Within r2SCAN with HSE06 band edges, ErAu deposited on Si(111) (remark: this method failed its lab check; 4f levels left out) is found to have an electron barrier of 0.32 eV and a hole barrier of 0.79 eV. Within r2SCAN+rVV10 with HSE06 band edges, I4122 CdAs2(110) on I-42d CuBSe2(110) is found to have a valence offset (film less substrate) of 0.40 eV and a conduction offset (film less substrate) of -1.03 eV. Fm-3m CaF2(111) on P63/mmc BN(0001) was studied in r2SCAN+rVV10, where its work of separation equals 0.28 J/m², its shortest distance across equals 2.92 Å and its interface dipole equals 0.31 eV. Ir(001) in contact with V-ended aluminium diboride-type VB₂(0001) was studied in r2SCAN+rVV10, where its work of separation equals 7.18 J/m², its work of adhesion (at most twice the metal's surface energy) equals 7.11 J/m², its contact angle equals 0 degrees and its spacing equals 2.00 Å.